Calculated properties

HSE06 (relaxed in HSE06) run on one extra H2O molecule (intact or dissociated into two OH groups) in amorphous In-Ga-Zn-O (In:Ga:Zn = 2:1:1), mean over sites beside voids, Fermi level at the conduction band minimum, against water vapour (remark: a learned potential made the glass; not checked against measurements, and a related check on crystals missed; without dispersion) finished: formation energy (charge 0, as a whole molecule) = -0.37 eV
ωB97M-V/SMD//B3LYP-D4 with no outer waters run on the aqueous conversion of [Zn(NH3)(H2O)5]²⁺ (octahedral, singlet) to [Zn(NH3)(H2O)3]²⁺ (tetrahedral, singlet), balanced by liquid water (remark: not checked against measurements) finished: ΔG° at 25 °C = 19.6 kJ/mol
r2SCAN+rVV10 run on a-SiO₂ (1 OH per 6 Si, Si₃₆O₇₅H₆ supercell), reaction Si-OH + NH3 → Si-NH2 + H2O of one molecule with one Si-OH bond, at one 1.62 Å bond picked for a low product, with the attacked Si bonded to 4 O, and the leaving O to 1 H and 1 Si at an angle of 114° to the bond, in the product (remark: the glass is a bond-switching model) finished: Bader charge on the attacked Si atom = 3.22 e, Bader charge on the N atom of the molecule = -1.60 e
r2SCAN+rVV10 run on OH-covered a-SiO₂ with 4.1 OH nm⁻², reaction O-H* + O-Si(SiCl3)Cl2* → (O)2Si(SiCl3)Cl* + HCl (later ligand exchange; following O-H* + Si2Cl6 → O-Si(SiCl3)Cl2* + HCl; the grafted Si is bonded to one O of the surface; SiCl3 = trichlorosilyl), 1.45 nm² slab cell (remark: this method missed its lab check on barriers; may be largely strain; one patch of a glass that a learned potential made) finished: E_a = 1.64 eV, E_a,rev (from adsorbed products) = 0.89 eV
transition-state theory on rev-vdW-DF2//r2SCAN+rVV10 run on bare TiN(100) slab, bis(ethylcyclopentadienyl)ruthenium adsorbed on a full inhibitor layer of 1,3-dimethylimidazol-2-ylidene (bound by IMe → C5H7N2* + ½ H2; 3.4 per nm²), lateral cell area: 1.78 nm² (remark: not checked against measurements; its electronic state is in doubt; with estimated vibrations) finished: molecular desorption activation energy from the local Arrhenius slope at 250 °C = 0.56 eV, common logarithm of k_des in s⁻¹ for the molecularly adsorbed species leaving intact at 150 °C = 11.5, common logarithm of k_des in s⁻¹ for the molecularly adsorbed species leaving intact at 250 °C = 12.8
scalar-relativistic ωB97M-V run on chromium–zirconium neutral-atom pair in isolation, ΔE = E_pair − ΣE_atom, lowest electronic state identified (remark: not checked against measurements) finished: potential energy of interaction with the atoms 0.25 Å apart = 9897.7 eV, potential energy of interaction with the atoms 0.3 Å apart = 6583.5 eV, potential energy of interaction with the atoms 0.35 Å apart = 4391.0 eV, potential energy of interaction with the atoms 0.4 Å apart = 3034.8 eV, potential energy of interaction with the atoms 0.45 Å apart = 2178.7 eV, potential energy of interaction with the atoms 0.5 Å apart = 1598.7 eV
PBEsol ΔSCF on HSE06 geometries run on nitrided SiO2 on Si0.75Ge0.25(110) strained to Si, N atom (bonded to 1 H at 1.01 Å and 2 Si at 1.69 to 1.71 Å; 0.3 Å into the amorphous SiO2 from the interface) in a stack (remark: atoms' shifts narrowly missed their lab check; one small model of the interface) finished: N 1s core-level binding energy with respect to the valence band maximum of Si₀.₇₅Ge₀.₂₅, calibrated against one experimental line = 397.54 eV
ωB97M-V//ωB97X-D3(BJ) run on gas-phase dissociation RuCpMe(CO) → RuCp(CO) + CH3 (remark: not checked against measurements) finished: ΔE_diss(0 K) = 2.49 eV
r²SCAN run on non-polar orthorhombic (Pbcn) HfO2 with Ti on 12.5% of the cation sites, stress-free, one quasi-random Hf28Ti4O64 cell (remark: not checked against measurements) finished: energy above the polar orthorhombic phase (Pca2_1) = -17.5 meV per formula unit
optB88-vdW//rev-vdW-DF2 run on fragmentation of adsorbed Ru(PF₃) into one Ru adatom and adsorbed PF₃ on Ru(0001) already carrying 9.8 O adatoms per square nanometer, simulation cell of 1.02 nm² in the surface plane (remark: the same calculation in rev-vdW-DF2 missed its lab check on clean surfaces' barriers; the barrier may be too high, as the path starts above the reactants' lowest state; the saddle has no imaginary mode on a rigid slab) finished: energy barrier for the surface reaction from the adsorbed initial state = 1.24 eV
ωB97X-D3(BJ) run on gaseous Zr(NH2), name: amidozirconium (remark: a ground state's spin is unsure) finished: distance between Zr and N = 1.985 Å
HISS run on (O₂)_i in amorphous In–Ga–Zn–O (In:Ga:Zn = 1:1:4), averaged over sites adjacent to voids, E_F at the CBM, relative to O₂ gas (remark: a learned potential made the glass; not checked against measurements, and a related check on crystals missed; without dispersion) finished: E^f (q = 0) = 0.95 eV, E^f (q = -1) = -0.36 eV, E^f (q = -2) = -1.16 eV